## monoclinic HfO2, Lu_Hf-F_O, charge -1, spin 1/2, on the O site with 3 Hf at a mean 2.08 Å, about C1 symmetry, nucleus: Lu with 6 O at 2.14 to 2.32 Å and 1 F at 2.23 Å, part of the defect, 4.22 Å from the atom with the most spin
DD-PBE0 on HSE06 geometries results
remark: the isotropic part lacks core polarization
isotropic ¹⁷⁵Lu hyperfine coupling a: -0.20 MHz
axial ¹⁷⁵Lu hyperfine coupling b (A∥ = a + 2b): 0.14 MHz